PBE+D3(BJ) gives a neutral v_Se center (next to 3 V) in VNbSe4 (P-6m2) (24 atoms/cell) an average outward movement of the atoms coordinating the defect site of 0.273 angstrom and a maximum host-atom displacement of 0.710 angstrom.